cubic ruthenium aluminide (RuAl) (space group #221), randomly placed Al vacancies, 11.8 per 100 lattice sites, or 24% of the Al sites; DFT-PBEsol (remark: run without spin, though such a defect may be magnetic); density of states at the Fermi level: 0.87 states/(eV atom)
cubic trimolybdenum silicide (Mo3Si) (space group #223), randomly placed Si vacancies, 12.0 per 100 lattice sites, or 48% of the Si sites; LDA on PBEsol geometries; density of states at the Fermi level: 0.71 states/(eV atom)
TaN (space group Fm-3m), randomly placed C atoms on N sites, 5.8 per 100 lattice sites, or 12% of the N sites; LDA on PBEsol geometries (remark: the perfect host distorts too); density of states at the Fermi level: 0.32 states/(eV atom)
cubic purple plague (AuAl2) (space group #225), randomly placed Al vacancies, 5.8 per 100 lattice sites, or 9% of the Al sites; LDA on PBEsol geometries; density of states at the Fermi level: 0.33 states/(eV atom)